| Compound | Space group | Case | Functional | Remark | Result |
|---|---|---|---|---|---|
| CdF2 | - | nanosheet | PBE+D3(BJ) | - | electron affinity 4.94 eV |
| HfTiN | No. 65 | superlattice, 1/1 stacking | DFT-PBEsol | doubtful: it includes the strain energy of another functional's geometry | formation energy -1.43 eV atom⁻¹ |
| Bi2S3 | - | nanosheet, parallel-stacked bilayer, S on top of Bi | DFT (LDA) | - | valence band maximum below the vacuum level 6.39 eV |
| ordered ScGa0.5Al0.5O3 | No. 146 | - | SevenNet-0 (machine-learned potential) | - | bulk modulus K 178 GPa |
| BaSrZrSnO6 | P4/mmm | 2 + 2 superlattice | MACE-MPA-0+D3(BJ) (machine-learned potential) | - | G_Hill 87.18 GPa; isotropic Young's modulus in the Voigt–Reuss–Hill (VRH) scheme 218.6 GPa; single-crystal elastic constant C11 290.4 GPa; single-crystal elastic constant C12 78.04 GPa; single-crystal elastic constant C13 76.04 GPa; single-crystal elastic constant C33 291.7 GPa |
| GeSb2Se4 | - | nanosheet, 2L, θ = 180°, Se aligned over a deeper Se atom | rev-vdW-DF2 | - | unit-cell parameter a 3.997 Å; mean nearest-neighbour distance 2.787 Å; thickness d from the bottommost to the topmost atom 23.78 Å; center-to-center interlayer distance 13.29 Å |
| AlGaP2 | P-4m2 | 3 + 3 superlattice | DFT-PBEsol | - | cell volume per atom 20.3 A^3/atom |
| TaNbAsP | Pmm2 | 2 + 2 superlattice | RPBE | - | cell volume per atom 17.2 A^3/atom |
| MoSTe | - | nanosheet, parallel-stacked bilayer, Te on top of S | r2SCAN+rVV10 | doubtful | electron work function 6.04 eV |
| ordered Hf0.5Zr0.25Ti0.25O2 | No. 115 | superlattice, 1/1 stacking | HSEsol | - | theoretical band-gap energy 3.79 eV |
| ordered Cd0.25Hg0.25Zn0.5Se | No. 156 | superlattice, 1/1 stacking | mBJ | - | conduction-band effective mass 0.15 m_e |
| Sb2Te3 | - | nanosheet | PBE+D3(BJ)+SOC | - | theoretical minimum direct energy gap 0.710 eV |